Simulation summary

Task: estimate the PBE result for MgSnO<sub>2</sub> in No. 25.
Answer: energy relative to the Imma order 7.924 meV/atom

Q: What does PW91 give for TiMoN in P21/c (remark: doubtful: it includes the strain energy of another functional's geometry)?
A: The energy relative to the Imma order is -4.803 meV/atom.